First-principles data

DFT (r2SCAN) predicts that monoclinic Ta₂HfNbV₂C₄ in No. 6 (1/1 superlattice) has an average distance from Nb to its 3 nearest neighbors of 2.147 Å and an average distance from Hf to its 3 nearest neighbors of 2.201 Å.